4H-SiC (P63mc), Ca on Si's site, 4H polytype, charge +1, spin 3/2, on the quasi-cubic site of Si, about Cs symmetry, nucleus: C with 3 Si at 1.83 to 1.85 Å and 1 Ca at 2.24 Å, 3.65 Å from the atom with the most spin, mean of 2 alike by DD-PBE0 on HSE06 geometries (remark: a state with opposed spins is lower; the ground state is unsure) → isotropic ¹³C hyperfine coupling a 11.1 MHz, axial ¹³C hyperfine coupling b (A∥ = a + 2b) 13.5 MHz, net spin on the atom (in its Voronoi cell) 0.414 electrons